Computed values

compound	space group	case	functional	remark	result
Ag4AuSn	C2	-2.4% uniaxial strain along [001]	PBEsol	-	electronic density of states near the Fermi level (within about 0.2 eV) 0.267 states/eV per atom; uniaxial stress (tension positive) -2.258 GPa
fluorite-type PtAl2	Fm-3m	-3.6% uniaxial strain along [001], other dimensions held	HSE06	-	electronic density of states near the Fermi level (within about 0.2 eV) 0.330 states/eV per atom; average band velocity magnitude at EF 11.70 10⁵ m/s; strain energy per atom 15.83 meV atom⁻¹; uniaxial stress (tension positive) -8.297 GPa
BaPtAlSn2	Imm2	in the BaPtInSn2 lattice	HSE06	-	electronic density of states near the Fermi level (within about 0.2 eV) 0.347 states/eV per atom
ordered SrRu2GeAs0.5P0.5	Amm2	(100) in-plane biaxial strain of +2%, no out-of-plane cell relaxation	rev-vdW-DF2	doubtful	electronic density of states near the Fermi level (within about 0.2 eV) 0.456 states/eV per atom
LaCuZnAl2	I-4m2	-	SOGGA	-	electronic density of states near the Fermi level (within about 0.2 eV) 0.437 states/eV per atom
Ba2IrAgC	P4/mmm	-	HSE06	-	electronic density of states near the Fermi level (within about 0.2 eV) 0.411 states/eV per atom
Y3As2Bi	P-3m1	+0.8% (0001) biaxial strain	LDA	-	electronic density of states near the Fermi level (within about 0.2 eV) 0.196 states/eV per atom
MgFeNi2C	P4/mmm	-1.5% strain applied along the [100] axis	r²SCAN	-	electronic density of states near the Fermi level (within about 0.2 eV) 0.550 states/eV per atom; spin polarization near EF 14.33 %; maximum spin magnetic moment on a single atom 2.398 μ_B
Al2In2N2PAs	Pmm2	+2% (100) biaxial strain	HISS	-	electronic density of states near the Fermi level (within about 0.2 eV) 0.033 states/eV per atom; strain energy per atom 9.121 meV atom⁻¹; mean in-plane stress σ∥ (positive = tensile) 4.159 GPa
YAgNiGe2	I-4m2	-	WC	-	electronic density of states near the Fermi level (within about 0.2 eV) 0.421 states/eV per atom
CoGe	Pnma	-1% (010) biaxial strain	LDA	-	electronic density of states near the Fermi level (within about 0.2 eV) 0.824 states/eV per atom
L21 FeCo2Ga	-	-	PBEsol	-	electronic density of states near the Fermi level (within about 0.2 eV) 0.288 states/eV per atom; average band velocity magnitude at EF 5.897 10⁵ m/s; spin polarization near EF 51.62 %; maximum spin magnetic moment on a single atom 2.764 μ_B
LaIr	Cmcm	-	vdW-DF-cx	-	electronic density of states near the Fermi level (within about 0.2 eV) 0.282 states/eV per atom; average band velocity magnitude at EF 2.954 10⁵ m/s
V4CrFe	P4/mmm	+2% biaxial strain in the (001) plane	BEEF-vdW	-	electronic density of states near the Fermi level (within about 0.2 eV) 0.768 states/eV per atom; strain energy per atom 11.58 meV atom⁻¹; mean in-plane stress σ∥ (positive = tensile) 7.564 GPa
Lu2TeS	R-3m	-	optB88-vdW	-	electronic density of states near the Fermi level (within about 0.2 eV) 0.361 states/eV per atom; average band velocity magnitude at EF 3.671 10⁵ m/s
BaMgCu2	R-3m	in the BaMgAu2 lattice	PBEsol	-	electronic density of states near the Fermi level (within about 0.2 eV) 0.555 states/eV per atom; average band velocity magnitude at EF 5.467 10⁵ m/s; isotropically averaged Drude plasma energy 4.578 eV; ab-plane unscreened plasma frequency 5.124 eV; intraband plasma energy for polarisation parallel to the c axis 3.218 eV; direction-averaged ρλ 15.31 10⁻¹⁶ Ω m²
ordered MoSn1.5Si0.5	Fmm2	-	r²SCAN	-	electronic density of states near the Fermi level (within about 0.2 eV) 0.378 states/eV per atom
SnZnSe2	P63mc	on the lattice of SnZnS2	SCAN+rVV10	-	electronic density of states near the Fermi level (within about 0.2 eV) 0.043 states/eV per atom
HfIr3	Pm-3m	+1.5% shear strain between [001] and [110]	HSE06	-	electronic density of states near the Fermi level (within about 0.2 eV) 0.482 states/eV per atom; average band velocity magnitude at EF 6.151 10⁵ m/s; strain energy per atom 2.533 meV atom⁻¹; shear stress τ 3.537 GPa
Ca2AgSn	Fm-3m	-	vdW-DF-cx	-	electronic density of states near the Fermi level (within about 0.2 eV) 0.419 states/eV per atom; average band velocity magnitude at EF 5.886 10⁵ m/s
Sc2RuZn2	I4/mmm	-	TM	-	electronic density of states near the Fermi level (within about 0.2 eV) 0.315 states/eV per atom
Ti3Mg2	R-3m	-	r²SCAN	-	electronic density of states near the Fermi level (within about 0.2 eV) 1.037 states/eV per atom; spin polarization near EF -3.70 %; maximum spin magnetic moment on a single atom 1.062 μ_B
SnVS4	P2/m	-	vdW-DF-C09	-	electronic density of states near the Fermi level (within about 0.2 eV) 0.445 states/eV per atom; spin polarization near EF 46.18 %; maximum spin magnetic moment on a single atom 0.747 μ_B
ordered Nb0.5Ta1.5Si	Fmm2	in the HfTa3Si2 lattice	r²SCAN	-	electronic density of states near the Fermi level (within about 0.2 eV) 0.537 states/eV per atom; direction-averaged ρλ 17.82 10⁻¹⁶ Ω m²
Ta4GaC2As	P-6m2	-	SOGGA	-	electronic density of states near the Fermi level (within about 0.2 eV) 0.317 states/eV per atom
Mo2Ge	P-31m	-	TM	-	electronic density of states near the Fermi level (within about 0.2 eV) 0.590 states/eV per atom
α-Sr2VO4	I4/mmm	+2.4% biaxial strain in the (100) plane	AM05	-	electronic density of states near the Fermi level (within about 0.2 eV) 0.324 states/eV per atom; spin polarization near EF 82.88 %; maximum spin magnetic moment on a single atom 0.760 μ_B
MgVGe	P4/nmm	at p = 4 GPa	WC	-	electronic density of states near the Fermi level (within about 0.2 eV) 0.522 states/eV per atom
IrIn6	P4/mmm	at 4 GPa	r²SCAN+SOC	doubtful	electronic density of states near the Fermi level (within about 0.2 eV) 0.450 states/eV per atom
ZnLaRu2Ge2	P4mm	on the lattice of MgLaRu2Ge2	r²SCAN+rVV10	-	electronic density of states near the Fermi level (within about 0.2 eV) 0.369 states/eV per atom
Y2Rh3Ge	R-3m	-	HSE06	-	electronic density of states near the Fermi level (within about 0.2 eV) 0.447 states/eV per atom
Ni2AgZn	P4/mmm	at p = 6 GPa	r²SCAN+rVV10	-	electronic density of states near the Fermi level (within about 0.2 eV) 0.364 states/eV per atom; average band velocity magnitude at EF 5.300 10⁵ m/s